Q: What does LDA give for the neutral point defect Sb$_{As}$ (site 5 of 5) in Al5 As5 Ga2 Sb2 [R3m] (pure-element reservoirs, 42-atom supercell) (remark: doubtful: it includes the strain energy of another functional's geometry)?
A: The defect formation energy is 0.55 eV.

Task: estimate the PET-OMat-S (machine-learned potential) result for the neutral point defect Ni$_{Si}$ (site 3 of 4) in Ni3 Pt1 Si4 [Pmc2$_1$] (pure-element reservoirs, 32-atom supercell).
Answer: defect formation energy 0.93 eV

Task: estimate the PBE+D3(BJ) result for the neutral point defect v$_{S}$ (site 4 of 4) in ordered Ta$_{0.75}$Nb$_{0.25}$S$_2$ [Cm] (pure-element reservoirs, 24-atom supercell).
Answer: defect formation energy 2.84 eV

Q: What does PBEsol give for the neutral point defect v$_{O}$ (next to 1 Sc and 2 Sn) in O8 Sc4 Sn1 [C2/m] (pure-element reservoirs, 26-atom supercell)?
A: The defect formation energy is 4.69 eV.

Task: estimate the SCAN result for the neutral point defect v$_{Zr}$ in W2 Zr1 [Fd-3m] (supercell of 24 atoms, under tungsten-rich conditions) (remark: doubtful: it includes the strain energy of another functional's geometry).
Answer: defect formation energy 6.13 eV

Q: What does PBEsol give for the neutral point defect Sb$_{Al}$ (next to 4 Sb) in Al1 As2 Ga3 Sb2 [Pmm2] (pure-element reservoirs, 32-atom supercell) (remark: doubtful)?
A: The defect formation energy is 1.90 eV.

Q: What does PBEsol give for the neutral point defect v$_{Sc}$ in ordered Sc$_{0.5}$In$_{0.5}$N [R-3m] (pure-element reservoirs, 28-atom supercell)?
A: The defect formation energy is 9.00 eV.

Q: What does MACE-MPA-0 (machine-learned potential) give for the neutral point defect Cu$_{S}$ (next to 3 Cu) in Cu1 Na2 S4 Ti1 [P-6m2] (pure-element reservoirs, 32-atom supercell)?
A: The defect formation energy is 2.26 eV.

Task: estimate the PET-OMAD-S (machine-learned potential) result for a neutral Pd-on-Ge antisite in SrPd2Ge2 [I4/mmm] (25-atom cell, from the pure elements).
Answer: defect formation energy 0.65 eV

Task: estimate the PBEsol result for a neutral Li vacancy in LiMnAs [P4/nmm] (24-atom cell, from the pure elements).
Answer: defect formation energy 1.34 eV

Task: estimate the r2SCAN result for a neutral Zn vacancy in CdZnSSe [Pmm2] (32-atom cell, from the pure elements) (remark: doubtful: it includes the strain energy of another functional's geometry).
Answer: defect formation energy 4.19 eV

Task: estimate the PBEsol result for the neutral point defect Sc$_{Co}$ in Co4 Sc1 Zr1 [F-43m] (pure-element reservoirs, 24-atom supercell).
Answer: defect formation energy 1.60 eV

Task: estimate the PBEsol result for a neutral Zn vacancy in MgZnO2 [P4/mmm] (32-atom cell, from the pure elements) (remark: doubtful).
Answer: defect formation energy 3.74 eV

Task: estimate the PBEsol result for the neutral point defect As$_{In}$ (site 5 of 5) in As5 Ga1 In5 P1 [P3m1] (pure-element reservoirs, 36-atom supercell).
Answer: defect formation energy 1.60 eV

Task: estimate the PBE+D3(BJ) result for the neutral point defect v$_{K}$ in potassium hexafluorobismuthate [Ia-3] (pure-element reservoirs, 32-atom supercell) (remark: doubtful: it includes the strain energy of another functional's geometry).
Answer: defect formation energy 8.10 eV

Q: What does MACE-MPA-0 (machine-learned potential) give for the neutral point defect v$_{Se}$ (site 4 of 4) in S1 Se1 W1 [Pm] (pure-element reservoirs, 24-atom supercell) (remark: doubtful: it includes the strain energy of another functional's geometry)?
A: The defect formation energy is 2.02 eV.

Q: What does PBEsol give for a neutral Al vacancy in B2 RuAl [Pm-3m] (32-atom cell, Ru-rich)?
A: The defect formation energy is 3.29 eV.

Q: What does PBEsol give for the neutral point defect v$_{Ge}$ (site 1 of 2) in Ge1 N4 Si2 [Pm] (pure-element reservoirs, 28-atom supercell)?
A: The defect formation energy is 9.25 eV.

Task: estimate the PET-OMat-S (machine-learned potential) result for a neutral Si-on-S antisite in Co3SeSi2S [R3m] (28-atom cell, from the pure elements).
Answer: defect formation energy 0.66 eV

Task: estimate the PET-OMat-S (machine-learned potential) result for the neutral point defect Ta$_{Mo}$ (site 2 of 2) in Mo2 Se8 Ta1 W1 [Pmm2] (pure-element reservoirs, 24-atom supercell) (remark: doubtful: it includes the strain energy of another functional's geometry).
Answer: defect formation energy -0.40 eV

Q: What does PBE give for the neutral point defect As$_{P}$ (site 2 of 3) in As1 Nb6 P5 [C2] (pure-element reservoirs, 36-atom supercell)?
A: The defect formation energy is 0.74 eV.

Q: What does PBE give for a neutral H interstitial in LaAu2 [Imma] (24-atom cell, La-rich)?
A: The defect formation energy is 0.18 eV.

Q: What does PBEsol give for the neutral point defect P$_{Si}$ (4-fold site) in Hf3 P8 Si3 [C2] (pure-element reservoirs, 28-atom supercell)?
A: The defect formation energy is 0.42 eV.

Task: estimate the WC result for the neutral point defect Li$_{i}$ in niobium phosphide [I4$_1$md] (supercell of 36 atoms, under phosphorus-rich conditions) (remark: doubtful: it includes the strain energy of another functional's geometry).
Answer: defect formation energy 1.16 eV